First-principles data

compound	case	theory	remark	result
NH2/NH-terminated amorphous Si3N4 (4.3 NH2/nm², 4.3 NH/nm²)	tricarbonyl(2,3-dimethylbutadiene)ruthenium adsorbed on a full inhibitor layer of acetic acid (bound by AcOH + NH2* → C2H3O2* + NH3; 4.3 per nm²), 1.16 nm² cell	transition-state theory on optB88-vdW//r2SCAN+rVV10	not checked against measurements; one patch of a glass that a learned potential made; the slab has a lower form; with estimated vibrations	Arrhenius parameter Ea of molecular desorption at 250 °C 0.81 eV; log10 of the molecular desorption rate constant in s⁻¹ at 150 °C 8.8; log10 of the molecular desorption rate constant in s⁻¹ at 250 °C 10.6; log10 of the molecular desorption rate constant in s⁻¹ at 350 °C 11.9
loss of one Br atom from adsorbed Ti(NH3)Br3 to the N/Ti-terminated TiN(100) surface, leaving Ti(NH3)Br2* and Br*	-	r2SCAN+rVV10//rev-vdW-DF2	the same calculation in rev-vdW-DF2 missed its lab check	intrinsic activation energy of the surface step, from the adsorbed reactant 0.86 eV
In-substituted wurtzite Al0.83Sc0.17N (8.33% cation-site substitution)	stress-free, one quasi-random Al36Sc8In4N48 cell	r2SCAN+rVV10	-	open-circuit LA velocity along c, vL^D 9.20 km s⁻¹
gas-phase reaction HfCl4(NMe3) → HfCl4 + NMe3	-	ωB97M-V//PBE0-D3(BJ)	not checked against measurements	BDE at 298 K 103.5 kJ mol⁻¹; reaction free energy at 298 K and 1 bar 53 kJ mol⁻¹; reaction free energy at 500 K and 1 bar 17 kJ mol⁻¹; reaction free energy at 700 K and 1 bar -17 kJ mol⁻¹
Hf0.5Zr0.5O2 in the polar orthorhombic Pca2_1 structure doped with Si at 3.12% of cation sites and containing uncompensated O vacancies at 3.12% of O sites	stress-free, one quasi-random Zr16Hf15SiO62 cell	HSE06	not checked against measurements	calculated Eg (counting any defect levels) 2.11 eV
polar Pca2₁ phase of HfO2 with 12.5 cat.% Ta and N on 6.25% of anion sites	stress-free, one quasi-random Hf28Ta4O60N4 cell	r2SCAN+rVV10	-	effective number of nearest neighbors of Ta 6.6; average length of bonds to Ta 2.070 angstrom; effective number of nearest neighbors of Hf 6.8; average length of bonds to Hf 2.133 angstrom; effective number of nearest neighbors of O 3.4; average length of bonds to O 2.124 angstrom
4H-SiC	Hg-for-Si substitution, on the hexagonal site of Si, net spin 3 μB at charge +1 and 2 μB at charge 0	HSE06	-	generalised configuration coordinate offset ΔQ between the +1 and 0 charge states 1.10 amu^½ Å; maximum atomic displacement between charge states +1 and 0 0.06 angstrom
Er-substituted wurtzite GaN (4.17% cation-site substitution)	stress-free, one quasi-random Ga46Er2N48 cell, lowest unconstrained path found for polarization reversal in 48 formula units	HSE06 on r2SCAN+rVV10 geometries	not checked against measurements	ferroelectric switching energy barrier 102.6 meV per formula unit
gas-phase ion-pair formation e⁻ + SiHMeCl2 → SiHMeCl⁺ + Cl⁻ + e⁻	-	r2SCAN-D4//ωB97X-D3(BJ)	not checked against measurements	thermochemical threshold at 0 K 8.52 eV
reaction GeCl(NH2)3⁺(g) → Ge(NH2)3(g) + Cl⁺(g)	-	ωB97M-V//ωB97X-D3(BJ)	not checked against measurements	E_diss at 0 K 8.22 eV
gas-phase reaction BiH2(NEt2) → BiH3 + EtN=CHMe	-	r2SCAN-D4//PBE0-D3(BJ)	not checked against measurements	ΔH‡ (298 K), one step 225.2 kJ mol⁻¹
amorphous TiO2 surface bearing 4.1 OH groups per nm²	reaction O-[C4H12NSi]* + MoO2Cl2 → O-MoOCl2(O[C4H12NSi])* at a full inhibitor layer of bis(dimethylamino)dimethylsilane (bound by SiMe2(NMe2)2 + H* → SiC4H12N* + C2H7N; 2.0 per nm²), less one molecule per cell,, 1.46 nm² cell, gas at 10 Pa	transition-state theory on optB88-vdW//r2SCAN+rVV10	not checked against measurements; one patch of a glass that a learned potential made; with estimated vibrations	common logarithm of the forward reaction rate coefficient (per second, from the adsorbed state) at 400 °C 5.0